[PBE0] LuGeF7 [P21/c]: theoretical bandgap = 9.20 eV
[r²SCAN] GeC [R-3m]: cell volume per atom = 12.3 Å³/atom
[r²SCAN] Na2BH4 [P3m1]: density = 0.98 g/cm^3, crystal binding energy relative to isolated atoms = 2.79 eV atom⁻¹, DOS at E_F = 0.109 per eV per atom
[r²SCAN+rVV10] lead fluoride iodide [Pnma]: E_form = -1.67 eV atom⁻¹
[r²SCAN+D4] LuBiI3Br3 [R3]: density = 5.31 g/cm^3, E_compound − E_competing phases = 57 meV/atom
[derived from a calculation of effective masses (r²SCAN on HSE06+D3's structure, without spin-orbit coupling)] α-hafnium nitride bromide: ⟨m_h*⟩ parallel to the layers (r²SCAN) = 0.44 m_e
[r²SCAN+rVV10] tungsten diarsenide [C2/m]: E_form = -0.09 eV atom⁻¹
[r²SCAN+rVV10] ZnSrI4 [I-42m]: E_form = -1.26 eV atom⁻¹
[r²SCAN] copper zinc tin sulphide [Pmn21]: r2SCAN BTE coherent share of κ_lat at 300 K = 2 %, lattice thermal conductivity anisotropy ratio κ_max/κ_min at 300 K (BTE, r2SCAN) = 1.15, minimum principal component of κ_ph(300 K) from the BTE at the r²SCAN level = 8.09 W m-1 K-1, mean fractional phonon linewidth at T = 300 K from r²SCAN Boltzmann transport calculations = 2.0 %, largest eigenvalue of κ_lat (r2SCAN, phonon BTE, T = 300 K) = 9.31 W m-1 K-1, phonon mean free path at which the normalized cumulative κ_L reaches 0.5 (BTE with r2SCAN, T = 300 K) = 191.8 nm
[isotropic Eliashberg theory in PBEsol] LiRh6SiP3 [P-6m2]: isotropic Eliashberg T_c = 0.6 K
[PBE] Be2ZrGe2 [I4/mmm]: E_form = -0.10 eV atom⁻¹
[r²SCAN+rVV10] Pb2SrI6 [P-31m]: E_form = -1.13 eV atom⁻¹
[r²SCAN] TlLiO2 [I41/amd]: ion-clamped dielectric constant = 5.93, lowest optic-mode frequency ω_opt,min = 45 cm⁻¹, maximum phonon frequency ω_max at Γ (with NAC) = 552 cm⁻¹, Li vibrational wavenumber (in phase with its own images) = 242 cm⁻¹
[HSE06] perovskite strontium tantalum oxynitride [I4/mcm]: net magnetic moment μ = 0.00 Bohr magnetons per atom
[r²SCAN] RuTiLiGe [F-43m]: net magnetic moment μ = 0.17 Bohr magnetons per atom
[r²SCAN] Ga3In2 [I4mm]: density = 6.44 g/cm^3, crystal binding energy relative to isolated atoms = 2.59 eV atom⁻¹, DOS at E_F = 0.34 per eV per atom